Calculated properties

K2IrO3 (Immm); r²SCAN (remark: the magnetic order is undecided); net spin moment 0.00 μB/atom
Mn3Cl5 (P-3m1); r2SCAN+U+rVV10; net spin moment 0.00 μB/atom
Sc2(SeO3)3 (P63/m); HSE06; net spin moment 0.00 μB/atom
MoBeB (Cmcm); r²SCAN; net spin moment 0.00 μB/atom